Calculated properties

Task: estimate the transition-state theory on optB88-vdW//r2SCAN+rVV10 result for the reaction [C6H12BO2]* + Ru(tmm)(CO)3 → [C6H12BO2]Ru(tmm)(CO)2* + CO (Ru(tmm)(CO)3 = tricarbonyl(trimethylenemethane)ruthenium) at a full inhibitor layer of pinacolborane (bound by HBpin + H* → BC6H12O2* + H2; 1.7 per nm²) on NH2/NH-terminated amorphous Si3N4 (4.3 NH2/nm², 4.3 NH/nm²) (10 Pa gas pressure, 1.16 nm² cell) (remark: not checked against measurements; its edge-sharing tetrahedra may be unusually reactive; one patch of a glass that a learned potential made; the slab has a lower form; with estimated vibrations).
Answer: Arrhenius Ea of the reaction from the adsorbed state at 250 °C 2.02 eV, log10 of the first-order rate constant for reaction of the adsorbed species, in s⁻¹, at 250 °C -6.0, log10(k_rev/s⁻¹) at 250 °C 9.6 and base-10 logarithm of the reactive sticking coefficient, 250 °C -17.3

Q: What does transition-state theory on rev-vdW-DF2//r2SCAN+rVV10 give for the reaction RuO(μ-O)2* + H2 → RuH(OH)(μ-O)2* on Si(100)-(2×1), with one H on each dimer atom, carrying the product of RuO4 → RuO3* + O* (with further changes of bonds, opening one of the surface's Si-Si bonds, with one of its O inserted into a bond of the surface) (10 Pa gas pressure, 1.18 nm² cell) (remark: not checked against measurements; its electronic state is in doubt; the precursor's own reaction is doubtful; the reference surface relaxed to a lower form; the surface rearranged as it relaxed)?
A: The Arrhenius Ea of the reaction from the adsorbed state at 250 °C is 0.21 eV and the log10 of the one-way (forward) rate per site in s⁻¹ at 250 °C, with no reverse reaction is 2.0.

Task: estimate the r2SCAN+rVV10 result for the reaction O-H* + Hf(NMe2)4 → O-Hf(NMe2)3* + HNMe2 (Hf(NMe2)4 = tetrakis(dimethylamido)hafnium) at a full inhibitor layer of FC6H4NH2 (bound by FC6H4NH2 + OH* → C6H5NF* + H2O; 3.3 per nm²), less one molecule per cell, on amorphous HfO2 with 6.7 OH per nm² (1.19 nm² cell) (remark: not checked against measurements; one patch of a glass that a learned potential made).
Answer: transition-state energy referenced to the reactants at infinite separation -0.50 eV, activation barrier from the adsorbed state 0.68 eV, ETS(inhibited) − ETS(uninhibited), each at its best site 1.55 eV, reaction energy before product desorption, relative to the separated reactants -1.56 eV and ΔE, separated reactants → separated products -1.38 eV

Q: What does r2SCAN+rVV10 give for the reaction Ru(EtCp)2 → C14H17Ru* + H* (by C-H scission; Ru(EtCp)2 = bis(ethylcyclopentadienyl)ruthenium) at a full inhibitor layer of phenol (bound by phenol → C6H5O* + ½ H2; 2.5 per nm²) on bare Ru(0001) slab (1.57 nm² supercell) (remark: the inhibitors move aside, over an unknown barrier)?
A: The transition-state Bader charge of the reacting C atom is -0.20 e and the transition-state Bader charge of the reacting H atom is -0.05 e.

Task: estimate the optB88-vdW//r2SCAN+rVV10 result for HfCl4 adsorbed on a full inhibitor layer of (dimethylamino)trimethylsilane (bound by SiMe3(NMe2) → SiC5H14N* + H*; 2.7 per nm²) on clean CoSi2(111) terminated by a Si-Co-Si trilayer (1.10 nm² supercell) (remark: not checked against measurements).
Answer: adsorption energy of the intact molecule, negative when bound -0.49 eV

Task: estimate the r2SCAN+rVV10 result for the reaction Hf(NMe2)4 → C8H23HfN4* + H* (by C-H scission; Hf(NMe2)4 = tetrakis(dimethylamido)hafnium) at a full inhibitor layer of aniline (bound by aniline → C6H6N* + ½ H2; 3.9 per nm²) on bare Cu(100) slab (1.01 nm² supercell).
Answer: C–H distance between the reacting atoms in the transition state 1.70 Å, H–Cu distance between the reacting atoms in the transition state 1.66 Å and C–Cu distance between the reacting atoms in the transition state 3.33 Å

Task: estimate the r2SCAN+rVV10 result for the reaction hexyne → C6H9* + H* (by C-H scission; hexyne = 3-hexyne) on disordered RuO2 layer on Ru(0001), with 3.8 OH per nm² (a model of ruthenium's native oxide) (1.57 nm² cell) (remark: this method missed its lab check on barriers; one patch of a glass that a learned potential made).
Answer: activation barrier from the adsorbed state 1.25 eV and transition-state energy referenced to the reactants at infinite separation -0.15 eV

Task: estimate the transition-state theory on r2SCAN+rVV10 result for the reaction Mo(cht)(CO)3 → Mo(cht)(CO)2* + CO* (Mo(cht)(CO)3 = tricarbonyl(cycloheptatriene)molybdenum) at a full inhibitor layer of butylphosphonic acid (bound by BuPO3H2 → PC4H10O3* + ½ H2; 5.4 per nm²) on bare W(110) (1.48 nm² cell, gas at 10 Pa) (remark: not checked against measurements; a structure isn't fully relaxed; from a constrained structure, not a true saddle; the final products' energy is unknown; with estimated vibrations).
Answer: log10 of the site-normalized net reaction rate in s⁻¹ at 150 °C, with competing channels neglected -98.1, log10 of the site-normalized net reaction rate in s⁻¹ at 250 °C, with competing channels neglected -80.2 and log10 of the site-normalized net reaction rate in s⁻¹ at 350 °C, with competing channels neglected -68.0

Q: What does r2SCAN+rVV10 give for the reaction [C4H10O3P]* + Ru(tmm)(CO)3 → [C4H10O3P]Ru(tmm)(CO)2* + CO (Ru(tmm)(CO)3 = tricarbonyl(trimethylenemethane)ruthenium) at a full inhibitor layer of butylphosphonic acid (bound by BuPO3H2 → PC4H10O3* + H*; 2.8 per nm²) on (0001) surface of wurtzite CoO bearing 5.7 bridging OH groups per square nanometre, representing cobalt native oxide (1.40 nm² supercell) (remark: not checked against measurements)?
A: The reaction energy before product desorption, relative to the separated reactants is 0.85 eV and the ΔE, separated reactants → separated products is 0.83 eV.

Q: What does ωB97M-V//r2SCAN+rVV10 give for the reaction [C6H6N]* + HfCl4 → Cl* + [C6H6N]HfCl3 at a full inhibitor layer of aniline (bound by aniline + OH* → C6H6N* + H2O; 3.3 per nm²) on hydroxylated hexagonal La2O3(0001), with 10.0 OH per nm² (1.20 nm² cell) (remark: not checked against measurements; from a constrained structure, not a true saddle; the constraint may raise the top; the products lie above the transition state; the slab has a lower form; the surface has many forms, and lower ones may exist)?
A: The transition-state energy referenced to the reactants at infinite separation is -0.72 eV.

Q: What does ωB97M-V//r2SCAN+rVV10 with a CCSD(T) cluster correction give for the reaction Ge-H* + Si2H6 → Ge-SiH2(SiH3)* + H2 on H/Ge(100)-(2×1) at one H per dimer atom (1.28 nm² supercell) (remark: r2SCAN+rVV10 missed its lab check on barriers; other bonds change too)?
A: The transition-state energy referenced to the reactants at infinite separation is 1.83 eV.

Task: estimate the transition-state theory on optB88-vdW//r2SCAN+rVV10 result for H2 adsorbed on amorphous SiO2 with 4.1 OH per nm², carrying the product of O-H* + Ru(acac)2(CO)2 → O-Ru(acac)(CO)2* + Hacac (1.45 nm² cell) (remark: not checked against measurements; one patch of a glass that a learned potential made; the precursor's own reaction is doubtful; the slab has a lower form).
Answer: Arrhenius parameter Ea of molecular desorption at 250 °C 0.54 eV, log10 of the molecular desorption rate constant in s⁻¹ at 150 °C 9.1, log10 of the molecular desorption rate constant in s⁻¹ at 250 °C 10.3, log10 of the molecular desorption rate constant in s⁻¹ at 350 °C 11.1 and log10 of the molecular desorption rate constant in s⁻¹ at 450 °C 11.7

Q: What does rev-vdW-DF2//r2SCAN+rVV10 give for the reaction [C12H28NSi]* + MoCl5 → Cl* + [C12H28NSi]MoCl4* at a full inhibitor layer of (dimethylamino)dimethyl(octyl)silane (bound by SiMe2(nOct)(NMe2) → SiC12H28N* + ½ H2; 2.6 per nm²) on bare Mo(110) slab (1.54 nm² supercell) (remark: not checked against measurements; from a constrained structure, not a true saddle; the top may be a constrained point on the way into the layer)?
A: The transition-state energy referenced to the reactants at infinite separation is -0.24 eV.

Q: What does transition-state theory on r2SCAN+rVV10 give for the reaction MoOF3* + H2 → MoHOF2* + HF on a-Al2O3 (7.2 OH/nm²) bearing O-MoOF3* from O-H* + MoOF4 → O-MoOF3* + HF (10 Pa gas pressure, 1.11 nm² cell) (remark: not checked against measurements; a lower path may exist; one patch of a glass that a learned potential made; the slab has a lower form)?
A: The log10 of the site-normalized net reaction rate in s⁻¹ at 150 °C, with competing channels neglected is -13.2, the log10 of the site-normalized net reaction rate in s⁻¹ at 250 °C, with competing channels neglected is -10.2, the log10 of the site-normalized net reaction rate in s⁻¹ at 350 °C, with competing channels neglected is -8.2 and the log10 of the site-normalized net reaction rate in s⁻¹ at 450 °C, with competing channels neglected is -6.7.

Q: What does transition-state theory on ωB97M-V//r2SCAN+rVV10 give for H2 adsorbed on hydroxylated monoclinic ZrO2(-111), with 4.5 bridging OH per nm², carrying the product of Ru(C6H6)(chd) → Ru(C6H6)* + chd (1.33 nm² supercell) (remark: not checked against measurements)?
A: The log10 of the molecular desorption rate constant in s⁻¹ at 150 °C is 12.9.

Q: What does optB88-vdW//r2SCAN+rVV10 give for MoF6 adsorbed on Si0.5Ge0.5(100)-(2×1), with one H on each dimer atom (1.22 nm² cell) (remark: not checked against measurements; an electron probably moves on adsorption; one random arrangement of the alloy)?
A: The adsorption energy of the intact molecule, negative when bound is -0.76 eV.